DFT results

Calculations on Ta3AlO6 [P63/mcm] with r²SCAN yield a density of 10.16 g/cm³ and a cohesive energy of 7.14 eV/atom. Calculations on PdNiS2 [Pmmm] (temperature: 300) with Boltzmann equation in PET-MAD, on a structure that the potential relaxed and DFT didn't yield a share of the lattice thermal conductivity that is tunnelling between modes at 300 K by the Boltzmann equation in a learned potential of 0.18 %, a share of the heat-carrying phonons' scattering that is by four-phonon collisions at 300 K by the Boltzmann equation in a learned potential of 8.3 %, a free path beyond which half of the heat is carried at 300 K by the Boltzmann equation in a learned potential of 105.3 nm, a lattice thermal conductivity along a at 300 K by the Boltzmann equation in a learned potential of 44.44 W/(m K), a lattice thermal conductivity along b at 300 K by the Boltzmann equation in a learned potential of 42.18 W/(m K) and a lattice thermal conductivity along c at 300 K by the Boltzmann equation in a learned potential of 28.53 W/(m K). Calculations on PbAuLa [P63mc] with r²SCAN yield a density of 11.00 g/cm³, an energy above competing phases of 39 meV/atom, a cohesive energy of 4.23 eV/atom and a states at Fermi level of 0.06 per eV per atom. With r²SCAN+U, we obtain for Mo3CsO8 [P-3m1] a density of 3.83 g/cm³ and an energy above competing phases of -1 meV/atom. With an independent-particle absorption spectrum (r²SCAN+rVV10, shifted to HSE06's gap), we obtain for Cd2AsI [Pmn21] a theoretical height of the onset of absorption above the band gap of 0.03 eV, a birefringence at 589 nm of 0.332 and a refractive index at 589 nm of 3.00. Calculations on Sn21Au21Pt4Sc25Sb4 [R3m] with r²SCAN+rVV10 yield a volume of 22.1 Å³/atom. Calculations on Mg5HfO10B2 [P2/m] with r²SCAN yield a shear modulus of 88 GPa and a Young's modulus of 220 GPa. With G0W0@r²SCAN, we obtain for Al3Mg2O6 [I-43m] (gap: G0W0) a theoretical least direct gap by G0W0, before the exciton of 4.00 eV.